Crystal; Symmetry; Theory; Result
lanthanum aluminum germanide (LaAlGe); P63/mmc; DFT-r2SCAN; "interband imaginary permittivity ε″ at 0.5 eV 65; interband imaginary permittivity ε″ at 0.75 eV 40; interband imaginary permittivity ε″ at 1 eV 30; interband imaginary permittivity ε″ at 1.25 eV 28; interband imaginary permittivity ε″ at 1.5 eV 30; interband imaginary permittivity ε″ at 2 eV 12"
Ca2 Nb1 O6 Ti1; P21/m; r2SCAN+U; separation of the two highest valence bands in the VBM spin channel 0.00 eV
Mg3B7O13F boracite; -; r2SCAN shifted to the HSE06 gap; "refractive index for 589 nm light polarised normal to the c axis 1.60; c-axis refractive index at 589 nm 1.58"
Br3 Cl1 Cs2 Pb1; Immm; r2SCAN+rVV10 shifted to the HSE06 gap; "energy at which direct absorption first reaches 1 per micrometre 2.90 eV; computed excess of the optical onset over the energy gap 0.00 eV; energy at which direct absorption first reaches 10 per micrometre 3.72 eV; α at 589 nm (direct transitions only) 0.00 per μm; photovoltaic efficiency limit of a 0.5 μm film from direct optical transitions 5.8 %"